According to r2SCAN+rVV10, the (010) surface of SrBiO2I [Cmcm] has a VBM depth below vacuum of 6.52 eV.
At the phonons alone in PBEsol, at 300 K level, Sc₂ZrN₃ [Immm, #71] shows an electron MFP at room temperature of 13.6 nm.
According to r2SCAN+DMFT at 600 K with no U on the anions, paramagnetic, from the conductivity under 0.5 eV, Ni₃AlO₆ [P-3m1, #164] has an effective plasma frequency ωp from the DMFT optical spectral weight below 0.5 eV of 1.36 eV.
According to HSE06 with spin-orbit coupling where it matters, averaged at 300 K, over all directions, BiInSe₃ [R3m, #160] has a HSE06 mean hole effective mass mh* of 0.38 m0.
At the r2SCAN level, V₇W [R-3m, #166] (remark: the magnetic order is undecided) shows a maximum local magnetic moment of 0.63 Bohr magnetons, a net magnetization of 0.00 T, a magnitude of the spin polarization at the Fermi level of 0.00 % and an energy advantage of parallel spin alignment over the best alternative arrangement of -4 meV per magnetic atom.
According to HSE06, ilmenite-type MgGeO3 [R-3] has an n-type Fermi surface complexity factor Nv*K* from HSE06 of 1, a HSE06 electron effective mass along the lightest direction of 0.35 m0, a HSE06 electron effective mass along the heaviest direction of 0.40 m0, an assured Fermi surface complexity factor for electrons from HSE06 of 1, an assured conduction-band density of states effective mass at the HSE06 level of 0.36 m0 and a minimum direct CB1–CB2 splitting near the CBM (HSE06, up to 5 eV) of 3.09 eV.
At the r2SCAN level, Sc₅AsTe₅ [C2/m, #12] shows a shear modulus G of 39 GPa and a tensile modulus of 95 GPa.
According to r2SCAN, cubic BaSnO₃ [Pm-3m, #221] has a lattice thermal conductivity along the most conductive direction at room temperature (BTE, r2SCAN) of 8.45 W/m-K.
According to r2SCAN, LiCa₃RuO₆ [R-3c, #167] has a shear modulus G of 64 GPa and a tensile modulus of 161 GPa.
According to r2SCAN, CrTiVSe₄ [Cm, #8] has a volume of 19.9 A^3/atom.
At the r2SCAN with the gap of HSE06, with independent particles level, RuAsTe [P2₁/c, #14] shows a maximum principal long-wavelength index of refraction of 4.15 and an oscillator energy in the single-oscillator model of refractive index dispersion of 3.4 eV.
At the r2SCAN+rVV10 level, In₃Se₄ [R-3m, #166] shows a transport spin polarization (negative if minority spins dominate) of 0.00 %, a Fermi velocity (RMS average) of 8.81 10⁵ m/s, a ħω_p (minimum over directions) of 1.21 eV, a bulk resistivity times mean free path, ρ0λ of 38.4 10⁻¹⁶ Ω m², a best-axis ρλ product of 26.8 10⁻¹⁶ Ω m² and a resistivity–mean free path product along the least favorable axis of 276.9 10⁻¹⁶ Ω m².
At the r2SCAN+rVV10 level, BiNiSe(110) surface [P2₁3, #198] (no spin) shows a specific surface energy of 0.82 J m-2.
At the r2SCAN level, LiAlSe2 [Pna21] shows a volume of 23.3 A^3/atom.
According to r2SCAN, Ti₈ON₄ [P-4m2, #115] has a volume of 11.5 A^3/atom.
At the r2SCANh level, Sn3GeO5 [P21] shows a calculated smallest direct gap of 2.72 eV, a calculated energy gap including spin-orbit interaction of 2.38 eV, a volumetric mass density of 5.72 g/cc and a decomposition energy ΔEd (compound minus competing phases) of 103 meV per atom.
According to anisotropic Eliashberg theory in PBEsol, Th2SeI2 [R-3m] has an anisotropic Eliashberg Tc of 0.0 K.
At the PBEsol level, Sc₁₂Co₅Al [Immm, #71] (wavelength: 633, thickness: 10) shows a lowest plasma energy Ep over electric-field directions of 1.30 eV, an intermediate-to-maximum principal plasma frequency ratio of 0.88, a reflectivity R(λ = 633 nm) of 57 %, a LSPR quality factor −ε′/ε″ (λ = 633 nm) of 0.06, a CIELAB lightness of 80 and a CIELAB a* of 0.00.
At the HSE06 level, Cu₂BeGeS₄ [I-42m, #121] shows a calculated smallest direct gap of 1.62 eV.
At the r2SCAN level, ScTi₉N₉ [P-1, #2] shows a bulk elastic modulus of 259 GPa.
According to r2SCAN, SrCu₄Ag [Cmmm, #65] has a volume of 16.8 A^3/atom.
According to r2SCAN+rVV10, VTe₂ [P-6m2, #187] has a T_vis (daylight, 10 nm thick film) of 34 %, a LSPR quality factor −ε′/ε″ (λ = 633 nm) of 0.00, a reflectivity R(λ = 633 nm) of 39 % and a reflectance difference between polarizations at 633 nm of 11 points.
According to r2SCAN, BaZnPF(102) surface [P4/nmm, #129] has a VBM depth below vacuum of 3.44 eV.
According to r2SCAN+U, Ba₃Mn₂O₈ [R-3m, #166] has a r2SCAN+U BTE phonon MFP at 50% thermal conductivity accumulation at room temperature of 2.4 nm and a Γ_4ph/Γ_total of heat-carrying phonons at room temperature (r2SCAN+U, BTE) of 35.0 %.
At the PBEsol level, SrZr₄Te₈ [C2/m, #12] shows a shear modulus G of 15 GPa and a tensile modulus of 39 GPa.
At the r2SCAN+rVV10 level, HfNiBi [Pmma, #51] shows a volumetric mass density of 11.33 g/cc, a decomposition energy ΔEd (compound minus competing phases) of -36 meV per atom, an E_coh of 5.11 eV/atom and a density of states at the Fermi energy of 0.51 per eV per atom.
According to r2SCAN, BaPt₂SnBi [P2₁/m, #11] has a bulk elastic modulus of 85 GPa.
At the r2SCAN level, Al₄SiO₈ [C2/m, #12] shows a volume of 9.5 A^3/atom.
According to Boltzmann equation in r2SCAN, with Ca's mass set to 87.6, Ca₂Sn₃O₈ [C2/m, #12] (temperature: 300, mass of: Ca, mass: 87.6) has a relative coherence contribution to the lattice thermal conductivity at room temperature (BTE, r2SCAN, one element's mass changed) of 2.56 %, a Γ_4ph/Γ_total of heat-carrying phonons at room temperature (r2SCAN, BTE, mass of one element changed) of 3.3 %, a phonon MFP at 50% κL accumulation at room temperature from the r2SCAN BTE with the atomic mass of one element modified of 72.2 nm, a κL along a at room temperature (BTE, r2SCAN, one element's mass modified) of 7.94 W/m-K, a κL along b at room temperature (r2SCAN, phonon BTE, modified mass for one element) of 10.55 W/m-K and a phonon thermal conductivity in the c direction at room temperature from the BTE with r2SCAN force constants and one element assigned a different mass of 11.73 W/m-K.
According to perturbation theory (r2SCAN), Al4SnSb2Se [I-42m] has an electronic contribution to the dielectric constant as entered in AMSET of 10.7.
According to Boltzmann equation in r2SCAN+rVV10, CuPS [Pnma, #62] has a ratio of coherence conductivity κc to total lattice thermal conductivity κL at room temperature (BTE with the r2SCAN functional) of 1.43 % and an average frequency-normalised phonon linewidth at room temperature (Boltzmann transport, r2SCAN) of 1.68 %.
At the the Bethe-Salpeter equation for an X-ray absorption spectrum (on r2SCAN's bands) level, MgBe₂As₂ [P-3m1, #164] shows a Be K-edge XANES first-peak cross section (BSE) of 7.40 Mb.